DFT results

| Crystal | Space group | System | Theory | Remark | Net moment [μB per atom] | measured |
|---|---|---|---|---|---|---|
| FePd7 | Fm-3m, cubic | - | DFT-r2SCAN | - | 0.75 | - |
| CdNiSnSe4 | I-4, tetragonal | - | DFT-PBEsol | not the ground state | 0.26 | - |
| SrMn2As2 | P-3m1, trigonal | - | MS0 | not the ground state; doubtful: it relaxed to a cell whose proportions differ from the given one's by over 8% | 1.97 | - |
| TaMnRh2 | P4/mmm, tetragonal | - | PBEsol+SOC | - | 0.55 | - |
| FeSi-type MnSi | - | - | HSEsol | - | 0.50 | saturation moment per atom 0.2 μB (B20, spontaneous moment per Mn; helimagnetic in zero field) |
| L10 MnNi | - | - | SOGGA11 | - | 2.20 | - |
| CrAl | Pm-3m, cubic | - | DFT (LDA) | not the ground state | 1.33 | - |
| ZrVBr6 | P-31m | at 1.5 GPa | r2SCAN+D3(BJ) | - | 0.00 | - |
| hexagonal Mn3Ge | P63/mmc, hexagonal | -2.4% equibiaxial strain in (11-20) | DFT-PBEsol | - | 1.04 | unstrained Mn3Ge (D0_22, I4/mmm): saturation moment per atom 0.23 μB (298 K, composition Mn3.4Ge) |
| Co2FeSi | Fm-3m | -2.4% uniaxial strain along [001] | DFT-r2SCAN | - | 1.49 | unstrained Co2FeSi (L2_1, Fm-3m): saturation moment per atom 1.5 μB (ordered bulk samples) |
| Cu2Sb-type MnAlGe | P4/nmm | -1% biaxial strain in the (110) plane | DFT-HSE06 | - | 1.18 | unstrained MnAlGe (Cu2Sb type, P4/nmm): saturation moment per atom 0.567 μB |
| MoCu4Al3 | P4/mmm, tetragonal | in the unit cell of MoRu4Al3 | PBEsol+SOC | - | 0.06 | - |
| MgLaMn2Al | F222, orthorhombic | - | DFT-r2SCAN | doubtful: it relaxed to a cell whose proportions differ from the given one's by over 8% | 1.42 | - |
| Zr2Co2FeNi | C2/m | on the lattice of Zr2Co2NiPd | DFT-HSE06 | - | 0.87 | - |
| Fe8In | I4/mmm, tetragonal | - | DFT-r2SCAN | - | 2.38 | - |
| VHf2S3Se3 | P3m1 | - | HISS | - | 0.13 | - |
| Y4Ti4Pb3Ge | I4mm, tetragonal | - | DFT-PBEsol | - | 0.07 | - |
| BaCo2F6 | P-31m | +0.8% uniaxial strain along [11-20] | r2SCAN0 | - | 0.67 | - |
| Sr2Au2CoO2S2 | I4/mmm, tetragonal | - | DFT-HSE06 | - | 0.33 | - |
| CaVZnF6 | P312, trigonal | - | ωB97X | - | 0.33 | - |
| NbMoSeTe3 | P3m1 | +1.5% biaxial strain in the (0001) plane | r2SCAN+rVV10 | doubtful: two programs disagree under rVV10 | 0.14 | - |
| InGeCrF6 | P3, trigonal | +0.75% uniaxial deformation along [11-20] | r2SCAN+rVV10 | - | 0.33 | - |
| VSe2 | R3m | - | DFT-r2SCAN | - | 0.33 | - |
| Cu2MnGeSe3Te | Cm, monoclinic | - | optB86b-vdW | - | 0.61 | - |